Crystal & Space group & System & Functional & ³⁵Cl quadrupole coupling constant [MHz] & Voronoi spin population of the atom [electrons] \\
\hline
monoclinic zirconium oxide & P2₁/c & Cl–Nb complex (Cl_O–Nb_Zr), charge 0, spin 1, on the O site with 3 Zr at a mean 2.09 Å, about C1 symmetry, nucleus: Cl with 1 Nb at 2.36 Å, 2 Zr at 2.44 to 2.62 Å and 3 O at 2.65 to 2.71 Å, part of the defect, 2.36 Å from the atom with the most spin & r2SCAN on HSE06 geometries & 10.4 & 0.054 \\